Computed values

Within r2SCAN+rVV10, the (0 0 1) surface of tin sulfide Sn₃S₄ (C2/m) is found to have an IP of 5.37 eV.
Within r²SCAN, perovskite TiYO₃(1 0 0) surface (Pnma) is found to have an IP of 3.23 eV.
ZnMgTeSe(112̄0) surface (R3m) was studied in r2SCAN+rVV10, where its IP equals 5.73 eV.
GeSiS₄(1 0 0) surface (P2₁/c) was studied in r²SCAN, where its IP equals 6.67 eV.
spinel Mn₂MgO₄(0 0 1) surface (I4₁/amd) was studied in r²SCAN, where its IP equals 4.85 eV.
Within r²SCAN, the (0001) surface of zinc tungsten nitride ZnWN₂ (P6₃/mmc) is found to have an IP of 4.38 eV.
The (010) surface of CaB4S7 (Pmn21) was studied in r²SCAN, where its IP equals 5.32 eV.
Within r²SCAN, the (0 0 1) surface of lithium niobium oxide Li₈NbO₆ (P1̄) is found to have an IP of 3.27 eV.
Within r²SCAN, intermetallic Cs₃AuSn₄(1 1 0) surface (Pmmn) is found to have an IP of 2.11 eV.
Within r²SCAN, MgBa₂AsP(0 0 1) surface (C2/m) is found to have an IP of 2.81 eV.
Within r²SCAN, wurtzite MgTe(101̄0) surface (P6₃mc) is found to have an IP of 6.08 eV.
The (1 1 1̄) surface of hafnium tin oxide HfSnO₄ (P2/c) was studied in r²SCAN, where its IP equals 7.20 eV.
The (001) surface of CsYSe4 (P4/nbm) was studied in r²SCAN, where its IP equals 1.02 eV.
Within r²SCAN, Sr₃Mg₈VP₈O₃₂(022̄1) surface (P3̄) is found to have an IP of 3.09 eV.
Within r²SCAN, Y₂Ge₃O₉(101̄0) surface (P6₃/mcm) is found to have an IP of 7.31 eV.
The (1 0 2) surface of zinc indium tin arsenide ZnIn₂SnAs₄ (I4̄2m) was studied in r2SCAN+rVV10, where its IP equals 5.06 eV.
chalcopyrite InLiSe₂(1 1 0) surface was studied in r2SCAN+rVV10, where its IP equals 6.22 eV.
TiSi₂O₆(1 1 0) surface (C2/c) was studied in r2SCAN+rVV10, where its IP equals 7.76 eV.
In₂SiTe(1 1 0) surface (I4̄2d) was studied in r2SCAN+rVV10, where its IP equals 4.97 eV.
Within r²SCAN, Hg₃TeSe₂(0 1 0) surface (Cc) is found to have an IP of 5.30 eV.
Within r²SCAN, the (0 1 0) surface of zinc beryllium selenide ZnBe₂Se₃ (Cc) is found to have an IP of 6.08 eV.
Within r²SCAN, WMgYNaO₆(0 0 1) surface (P2₁) is found to have an IP of 5.39 eV.
Within r2SCAN+rVV10, the (1 0 2) surface of silver cadmium indium selenide AgCd₂InSe₄ (I4̄2m) is found to have an IP of 5.79 eV.
Sr₃SiO₅(1 0 0) surface (P4/ncc) was studied in r²SCAN, where its IP equals 3.57 eV.